Computed values

1. Y4Al2O [I4/mmm]: r²SCAN E_f -1.13 eV/atom
2. ZnTiN2 [Cm]: r2SCANh E_f -1.05 eV/atom
3. Cs3As6P [P41]: r2SCAN+rVV10 E_f -0.49 eV/atom
4. Y6Al2BC [Fm-3m]: r²SCAN E_f -0.36 eV/atom